HSE06 run on normal As–As bond in the vicinity of the In0.5Ga0.5As(001)/Al2O3 interface (In0.5Ga0.5As with As termination), 1.2 Å into the In0.5Ga0.5As from interface 2, the lower As-terminated (001) face of In0.5Ga0.5As against Al2O3, at a site bonded to 1 Al + 1 As + 1 Ga + 1 In (remark: one site in one model) finished: shortest distance across the site, As-As (charge state 0) = 2.47 Å